DFT results

Task: estimate the r2SCAN meta-GGA result for Ga migration by the vacancy mechanism in Ru2Al3 (I4/mmm) (on Al's site, paired with a vacancy of Al, rich limits set by the pure elements or spontaneous vacancies, ignoring other compounds) (remark: this method missed its lab check; an upper bound; diffusion in real samples may be far faster).
Answer: activation energy of diffusion with equilibrium vacancies (Ru-rich) 2.89 eV and activation energy of diffusion with equilibrium vacancies (Al-rich) 4.16 eV

Q: What does TASK give for missing O atom with H added, near the boundary of amorphous Hf0.5Zr0.5O2 on amorphous SiO2 (a-Hf0.5Zr0.5O2 side of interface 1, d = 0.3 Å) (remark: one site in one model; shallow levels aren't counted; the passivant doesn't stay bonded at the defect; includes a wider rearrangement of the stack; its depth differs with its charge)?
A: The stable charge with the Fermi level at the VBM of amorphous Hf0.5Zr0.5O2 is 3 e and the stable charge with the Fermi level at the CBM of amorphous Hf0.5Zr0.5O2 is -1 e.

Q: What does r2SCAN+rVV10 give for one Se atom on suspended single-layer hexagonal BN containing a one-ring (six-atom) vacancy with 6 edge atoms each passivated by a single H (at its landing spot on the sheet)?
A: The calculated gap between the filled and empty levels at Γ (in a periodic sheet of 72 atoms) is 2.94 eV.

Task: estimate the r2SCAN+rVV10 result for SiHMe3 adsorbed on bare θ-TaN(0001), ending in Ta (associative (non-dissociative) adsorption at 1.12 nm⁻²) (remark: the surface is metastable, as it has a lower form; at best metastable, as a reacted form is lower in r2SCAN+rVV10).
Answer: deformation energy of the surface 0.09 eV, deformation energy of the adsorbate 0.48 eV, interaction energy of the deformed adsorbate and surface -1.58 eV and nonlocal dispersion term of the adsorption energy -0.52 eV

Q: What does LAK on r2SCAN geometries give for an O atom (bonded to 1 Ga and 2 Zn; 2.81 Å from the defect) at an O vacancy holding one H (charge -1; as H on metal; the missing O was bonded to 2 Ga and 1 Zn; nearest metals Ga at 1.9 Å, Zn at 2.1 Å, Ga at 2.6 Å, Zn at 3.0 Å and Zn at 3.1 Å) in amorphous ternary oxide containing gallium and zinc in a mole ratio of 1 to 1 (remark: such values missed their lab check; a learned potential made the glass; metals trap two of the electrons)?
A: The quadrupole coupling C_Q of ¹⁷O is 3.80 MHz.

Q: What does r2SCAN meta-GGA give for an O atom (neighbours Ga at 1.82 Å (which has 4 O), In at 2.11 Å (6 O), In at 2.22 Å (6 O)) in amorphous 3:2:1 indium-gallium-zinc oxide (non-defective cell, melt-quench realization 7) (remark: not checked against measurements; a learned potential made the glass)?
A: The initial-state O 1s binding-energy shift (relative to its element's mean in the defect-free film) is 0.08 eV.

Q: What does HSE06 hybrid DFT give for a Fe_{Li} center in ferroelectric TaLiO3 (R3c) (remark: a further charge may be stable; this method missed its lab check)?
A: The highest stable charge is 4 e and the lowest stable charge is 0.00 e.

Task: estimate the rev-vdW-DF2 with HSE06 band edges result for a Cd_{Al} center in Al8SbAs7 (F-43m) (ordered-alloy host, Wyckoff position 16e, coordinated by 3 As and 1 Sb (mean bond length 2.49 Å), elemental reservoirs) (remark: not checked against measurements).
Answer: formation energy with Fermi level in mid gap 1.45 eV and most stable charge with Fermi level in mid gap -1 e